First-principles data

An ordered monolayer of C6H6O (R-OH → RO* + H*, R = phenyl, H* on a surface anion) on bare monoclinic ZrO2(001) substrate was studied in BEEF-vdW on rev-vdW-DF2 geometries (remark: not checked against measurements; the surface may rebuild to a lower form; a small difference, which magnifies errors), where its reaction energy ΔEr per molecule inserted into the monolayer (from 2.48 to 3.73 molecules/nm², negative if downhill) equals -1.3 eV.

Within r2SCAN+rVV10 on rev-vdW-DF2 geometries, an ordered monolayer of the carboxylic acid C13H26O2 (R-COOH → RCOO* + ½ H2, R = dodecyl) on pristine Ir(111) (remark: not checked against measurements; a thicker slab probably binds a little more strongly; a small difference, which magnifies errors) is found to have a reaction energy ΔEr per molecule inserted into the monolayer (from 3.93 to 4.49 molecules/nm², negative if downhill) of -2.4 eV and a reaction energy ΔEr per molecule inserted into the monolayer (from 4.49 to 5.24 molecules/nm², negative if downhill) of -0.7 eV.

Within optB88-vdW on rev-vdW-DF2 geometries, an ordered monolayer of the phosphonic acid C11H23O3P (R-PO(OH)2 → RPO3H* + H*, R = undec-10-enyl, H* on a surface anion) on bare rutile SnO2(110) (remark: not checked against measurements; sensitive to the slab's thickness; a small difference, which magnifies errors; at one density or more, not every molecule is bonded to the surface; at one density or more, protons moved, so the layer isn't quite the equation's product; at one density or more, a proton has passed between the heads, so the equation gives their average form) is found to have a reaction energy ΔEr per molecule inserted into the monolayer (from 3.11 to 4.66 molecules/nm², negative if downhill) of -2.4 eV.

An ordered monolayer of the phosphonic acid C18H39O3P (R-PO(OH)2 → RPO3H* + ½ H2, R = octadecyl) on pristine Pt(111) was studied in rev-vdW-DF2 (remark: not checked against measurements; a small difference, which magnifies errors), where its reaction energy ΔEr per molecule inserted into the monolayer (from 3.75 to 4.28 molecules/nm², negative if downhill) equals -1.6 eV.

An ordered monolayer of the carboxylic acid C9H18O2 (R-COOH → RCOO* + ½ H2, R = octyl) on clean NiAl(110) was studied in rev-vdW-DF2 (remark: not checked against measurements; a small difference, which magnifies errors), where its reaction energy ΔEr per molecule inserted into the monolayer (from 3.46 to 4.33 molecules/nm², negative if downhill) equals -2.3 eV.

An ordered monolayer of the phosphonic acid C8H19O3P (R-PO(OH)2 → RPO3H* + ½ H2, R = octyl) on pristine Al(111) was studied in rev-vdW-DF2 (remark: not checked against measurements; a thicker slab binds a little more weakly; a small difference, which magnifies errors), where its reaction energy ΔEr per molecule inserted into the monolayer (from 3.63 to 4.15 molecules/nm², negative if downhill) equals -2.8 eV and its reaction energy ΔEr per molecule inserted into the monolayer (from 4.15 to 4.84 molecules/nm², negative if downhill) equals -2.8 eV.

Within rev-vdW-DF2, an ordered monolayer of the silanetriol C11H27NO3Si (O-H* + R-Si(OH)3 → O-Si(OH)2R* + H2O, R = 11-aminoundecyl) on hydroxylated α-Al2O3(0001), with 15.3 bridging OH per nm² (remark: not checked against measurements; the silanes aren't cross-linked; a small difference, which magnifies errors) is found to have a reaction energy ΔEr per molecule inserted into the monolayer (from 3.41 to 5.11 molecules/nm², negative if downhill) of -0.1 eV.

An ordered monolayer of the phosphonic acid C12H27O3P (R-PO(OH)2 → RPO3H* + ½ H2, R = dodecyl) on pristine Ni(111) was studied in r2SCAN+rVV10 on rev-vdW-DF2 geometries (remark: not checked against measurements; a small difference, which magnifies errors), where its reaction energy ΔEr per molecule inserted into the monolayer (from 3.21 to 3.85 molecules/nm², negative if downhill) equals -2.7 eV and its reaction energy ΔEr per molecule inserted into the monolayer (from 3.85 to 4.81 molecules/nm², negative if downhill) equals -3.0 eV.